Bi on Si's site in diamond cubic Si (Fd-3m) (charge +1, no free-carrier scattering) was studied in r2SCAN + T-matrix and Boltzmann transport (remark: this method missed its lab check on dopants that give free carriers), where its number density of defects degrading the 300 K lattice thermal conductivity by 10% equals 1.5e+18 cm^-3 and its number density of defects degrading the 300 K lattice thermal conductivity by 50% equals 4.3e+19 cm^-3.
Within RPBE//rev-vdW-DF2, SiH3OC(CH3)(CHC(CH3)(O)) on the Si-terminated CoSi2(111) surface (remark: the same calculation in rev-vdW-DF2 missed its lab check; a lower, chelated state may have been missed) is found to have a ΔE_ads (negative for stable adsorption) of 0.44 eV and a formation energy ΔEf with respect to gaseous CH4, H2O, SiH4 and H2 of 6.65 eV.
the reaction SiN(CH3)2* + H* → HN(CH3)2* + Si* on Si-terminated hexagonal MoSi2(10-11) was studied in rev-vdW-DF2 (remark: not checked against measurements), where its ΔE of reaction with adsorbates at infinite separation equals 0.28 eV.
Within r2SCAN+rVV10, tetragonal P42/nmc Hf0.5Zr0.5O2 with Mg substituting 3.12% of the cation sites and charge-compensating vacancies on 1.56% of the O sites (lattice-matched to the polar phase's (001) plane under -2% biaxial strain, own minimum-energy orientation, cation disorder from a single Zr16Hf15MgO63 SQS) (remark: this method missed its lab check) is found to have an average clamped static dielectric constant of 50.1, an out-of-plane static dielectric constant at fixed strain, with the fourfold axis along the film normal of 18.5, a lowest principal static dielectric constant at constant strain of 18.4, a middle eigenvalue of the static dielectric tensor at fixed strain of 54.4 and a greatest principal value of the static relative permittivity tensor at zero strain change of 77.4.
Within DFT-r2SCAN, an O atom (bonded to 1 Ga and 3 Zn; 3.46 Å from the defect) at interstitial H (charge -1; as a hydroxyl; nearest metals Zn at 2.3 Å, Ga at 2.4 Å, Ga at 2.4 Å, In at 2.8 Å and In at 3.2 Å) in In-Ga-Zn oxide (amorphous, 1:3:2 metal atomic ratio) (remark: such values missed their lab check; a learned potential made the glass; metals trap two of the electrons, and in HSE06 such forms are almost never as stable as charge +1; includes a lasting rearrangement of the glass) is found to have an oxygen-17 quadrupolar coupling C_Q of -2.64 MHz and an electric field gradient asymmetry parameter of 0.33.
lithium tantalate (R3c, #161) (LiNbO3-type, uniaxial compression along [2-1-10], other stress components relaxed) was studied in DFT-r2SCAN, where its strain perpendicular to both the compression axis and [01-10] at 12% axial shortening equals 3.3 %, its strain perpendicular to both the compression axis and [01-10] at 14% axial shortening equals 3.9 %, its strain perpendicular to both the compression axis and [01-10] at 15.4% axial shortening equals 4.4 %, its strain perpendicular to both the compression axis and [01-10] at 16% axial shortening equals 4.5 %, its strain perpendicular to both the compression axis and [01-10] at 17% axial shortening equals 4.8 % and its strain perpendicular to both the compression axis and [01-10] at 18% axial shortening equals 5.3 %.
Within r2SCAN ΔSCF, an O atom (neighbours Ga at 1.89 Å (which has 5 O), Ga at 1.89 Å (5 O), In at 2.21 Å (6 O); 2.42 Å from the defect) at interstitial H (charge -1; as H on metal; nearest metals Zn at 1.6 Å, Ga at 1.9 Å, Zn at 2.3 Å, Ga at 2.8 Å and Ga at 3.0 Å) in amorphous In-Ga-Zn oxide (In:Ga:Zn = 2:3:1) (remark: not checked against measurements; a learned potential made the glass; usually not the lowest form at this charge; without the cell's charged background, about 0.2 eV higher per unit of positive charge) is found to have an O 1s binding energy relative to the average for oxygen in the defect-free film of -0.63 eV.
Within HSE06 ΔSCF on r2SCAN+rVV10 geometries, a surface O atom (bonded to Al, and to Ti of the adsorbate; accepting an H bond from O; 0.2 Å above the adsorbate-free surface's top heavy atom) beside the adsorbed product of the step O-H* + O-TiCl3* → (O)2TiCl2* + HCl (earlier: TiCl4 binds at O-H and loses Cl as HCl) on hydroxylated α-Al2O3 (0001) facet with bridge-bonded OH at a surface concentration of 15.3/nm² (at a coverage of 0.73/nm²) (remark: its lab check passed, but had no case like this; the product may have lower forms) is found to have an O 1s binding energy (referenced to the vacuum level of the adsorbate-free surface, calibrated to one measured line) of 534.42 eV and an EB(O 1s) − EB(substrate O 1s) of 0.26 eV.
Within r2SCAN+rVV10//rev-vdW-DF2, the reaction COH* → CO* + H* on Si-terminated Mo3Si(110) (remark: not checked against measurements) is found to have a ΔE of reaction with adsorbates at infinite separation of -1.10 eV.
Within B2GP-PLYP-D3(BJ)//ωB97X-D3(BJ), dissociative ionization of gaseous ZnS by electron impact to give Zn + S⁺ + 2 e⁻ (remark: not checked against measurements) is found to have a thermochemical onset at 0 K of 11.61 eV.
The reaction Hf(NMe2)4 → C8H23HfN4* + H* (by C-H scission, with the H going to the surface's N; Hf(NMe2)4 = tetrakis(dimethylamido)hafnium) on bare TiN(100) surface (A = 1.16 nm² per cell) was studied in RPBE//r2SCAN+rVV10 (remark: r2SCAN+rVV10 missed its lab check on barriers; crowded by its periodic images), where its activation barrier from the adsorbed state equals 1.50 eV and its TS energy relative to separated reactants equals 2.18 eV.
An O atom (bonded to 3 Al at 1.74 to 1.91 Å; 1.7 Å into the amorphous Al2O3 from the interface) in a stack of Al2O3-covered, indium-terminated InP(001) was studied in HSE06 ΔSCF (remark: atoms' shifts narrowly missed their lab check; one small model of the interface), where its oxygen 1s binding energy minus its average over the interior of the amorphous Al2O3 layer equals -0.97 eV.